Calculated properties

SrAg2Se2 [R-3m] was studied in rSCAN (remark: doubtful: it includes the strain energy of another functional's geometry), where its enthalpy of formation equals -0.93 eV per atom. Within MACE-MPA-0 (machine-learned potential), Al2Ir2La [I4/mmm, #139] is found to have an enthalpy of formation of -0.82 eV per atom. AsI2O4Pb2Sb [Amm2, #38] was studied in rSCAN, where its enthalpy of formation equals -1.24 eV per atom. Sr2AlBiO6 [I4/m] was studied in r2SCAN+D3(BJ), where its enthalpy of formation equals -2.55 eV per atom. Within LDA, Mg3NSb [Pm-3m] is found to have an enthalpy of formation of -0.68 eV per atom. KLaSeTe [R3m, #160] was studied in RPA@r2SCAN, where its enthalpy of formation equals -1.82 eV per atom. IrNiSr [Imma, #74] was studied in PBEsol, where its enthalpy of formation equals -0.15 eV per atom. NbRu2Ta3W2 [Pmm2, #25] was studied in PET-OMat-S (machine-learned potential), where its enthalpy of formation equals -0.25 eV per atom. Ti3Pb [P63/mmc] was studied in optB88-vdW, where its enthalpy of formation equals -0.04 eV per atom. BaCu2InS4 [I-42m, #121] was studied in MS-PBEl (remark: doubtful: it includes the strain energy of another functional's geometry), where its enthalpy of formation equals -0.72 eV per atom. Mg2Zn3S2Te3 [R3m] was studied in PET-OMat-S (machine-learned potential), where its enthalpy of formation equals -0.74 eV per atom. Within r2SCAN, Li2MgHfSe4 [P2/m] is found to have an enthalpy of formation of -1.50 eV per atom.